Simulation summary

crystal, symmetry, system, method, r2SCAN phonon-limited temperature coefficient of resistivity α at 300 K with any correction for spin-orbit coupling [% per K]
Pt7Sb, Fm-3m, -, "Ziman's formula (on r²SCAN's electron-phonon coupling, with PBEsol's spin-orbit correction)", 0.342
HfSiSe, P4/nmm, -, "Ziman's formula (on r²SCAN's electron-phonon coupling, with PBEsol's spin-orbit correction)", 0.396
Au₂Ga₂Sr, "P4/nmm, No. 129", -, "Ziman's formula (on r²SCAN's electron-phonon coupling, with PBEsol's spin-orbit correction)", 0.342
AsPt₃Tl, "P4mm, No. 99", -, "Ziman's formula (on r²SCAN's electron-phonon coupling, with PBEsol's spin-orbit correction)", 0.346
Ga₃Ru₄W, "Im-3m, No. 229", spin-orbit: if heavy, "Ziman's formula (on r²SCAN's electron-phonon coupling, with PBEsol's spin-orbit correction)", 0.366
Pd6BeSb2, P-62m, -, "Ziman's formula (on r²SCAN's electron-phonon coupling, with PBEsol's spin-orbit correction)", 0.351
ReTcTi₂, "Fm-3m, No. 225", -, "Ziman's formula (on r²SCAN's electron-phonon coupling, with PBEsol's spin-orbit correction)", 0.380
SbSe₇Sn₄, "P-3m1, No. 164", spin-orbit: if heavy, "Ziman's formula (on r²SCAN's electron-phonon coupling, with PBEsol's spin-orbit correction)", 0.340
NbTa, "Pm-3m, No. 221", spin-orbit: if heavy, "Ziman's formula (on r²SCAN's electron-phonon coupling, with PBEsol's spin-orbit correction)", 0.353
Hf2InN, P63/mmc, -, "Ziman's formula (on r²SCAN's electron-phonon coupling, with PBEsol's spin-orbit correction)", 0.385
IrSiZr, "Pnma, No. 62", -, "Ziman's formula (on r²SCAN's electron-phonon coupling, with PBEsol's spin-orbit correction)", 0.368
ThPt3B, P4mm, -, "Ziman's formula (on r²SCAN's electron-phonon coupling, with PBEsol's spin-orbit correction)", 0.371
Bi₃Sc₄Te, "Pmm2, No. 25", spin-orbit: if heavy, "Ziman's formula (on r²SCAN's electron-phonon coupling, with PBEsol's spin-orbit correction)", 0.366
Au₅Cu₄, "I4/mmm, No. 139", -, "Ziman's formula (on r²SCAN's electron-phonon coupling, with PBEsol's spin-orbit correction)", 0.345
fluorite-type Ga₂Pt, "Fm-3m, No. 225", -, "Ziman's formula (on r²SCAN's electron-phonon coupling, with PBEsol's spin-orbit correction)", 0.347
Ag₂Au₄Ca, "I4/mmm, No. 139", -, "Ziman's formula (on r²SCAN's electron-phonon coupling, with PBEsol's spin-orbit correction)", 0.342
C₄Ta₂Ti₃, "P-3m1, No. 164", spin-orbit: if heavy, "Ziman's formula (on r²SCAN's electron-phonon coupling, with PBEsol's spin-orbit correction)", 0.497
AgBaInSn₂, "I4mm, No. 107", -, "Ziman's formula (on r²SCAN's electron-phonon coupling, with PBEsol's spin-orbit correction)", 0.341
GaRhTa, "P-62m, No. 189", -, "Ziman's formula (on r²SCAN's electron-phonon coupling, with PBEsol's spin-orbit correction)", 0.358
Cd₂Hg, "I4/mmm, No. 139", -, "Ziman's formula (on r²SCAN's electron-phonon coupling, with PBEsol's spin-orbit correction)", 0.336
indium monotelluride, "Fm-3m, No. 225", spin-orbit: if heavy, "Ziman's formula (on r²SCAN's electron-phonon coupling, with PBEsol's spin-orbit correction)", 0.340
Au₄CaPd₂, "I4/mmm, No. 139", -, "Ziman's formula (on r²SCAN's electron-phonon coupling, with PBEsol's spin-orbit correction)", 0.345
SSb₄Sc₅, "I4/mmm, No. 139", -, "Ziman's formula (on r²SCAN's electron-phonon coupling, with PBEsol's spin-orbit correction)", 0.344
Hf₂Pd, "I4/mmm, No. 139", -, "Ziman's formula (on r²SCAN's electron-phonon coupling, with PBEsol's spin-orbit correction)", 0.346